First-principles data

We ran DD-PBE0 on HSE06 geometries on the C–O complex (C_i–O_i) in diamond cubic Si (charge +1, spin 1/2, about Cs symmetry, nucleus: Si with 1 O at 1.77 Å, 1 C at 1.82 Å and 3 Si at 2.32 to 2.59 Å, 1.82 Å from the atom with the most spin, mean of 2 alike) (remark: sensitive to the k-mesh) and found that its spin-up minus spin-down electron count in the atom's Voronoi cell is 0.017 electrons.

When an oxygen divacancy (Vac_O–Vac_O) in baddeleyite-type HfO2 (charge -1, spin 1/2, on the O site with 4 Hf at a mean 2.20 Å and the O site with 4 Hf at a mean 2.20 Å, about Ci symmetry, nucleus: Hf with 6 O at 2.04 to 2.26 Å, 3.32 Å from the atom with the most spin, mean of 2 alike) is calculated with DD-PBE0 on HSE06 geometries, the spin-up minus spin-down electron count in the atom's Voronoi cell is 0.062 electrons.

We ran DD-PBE0 on HSE06 geometries on As at the N position in beta-Si3N4 (charge +1, spin 1/2, on the N site with 3 Si at a mean 1.73 Å, about C3h symmetry, nucleus: Si with 4 N at 1.72 to 1.74 Å, 4.39 Å from the atom with the most spin, mean of 6 alike) (remark: this charge is never the stable one) and found that its spin-up minus spin-down electron count in the atom's Voronoi cell is 0.001 electrons.

We ran r²SCAN on HSE06 geometries on the Mg–H complex (Mg_Si–H_i) in 4H-SiC (4H polytype, charge 0, spin 1/2, on the quasi-cubic site of Si, about C1 symmetry, nucleus: Mg with 1 H at 1.75 Å and 5 C at 2.00 to 2.60 Å, part of the defect, 2.07 Å from the atom with the most spin) and found that its spin-up minus spin-down electron count in the atom's Voronoi cell is 0.046 electrons.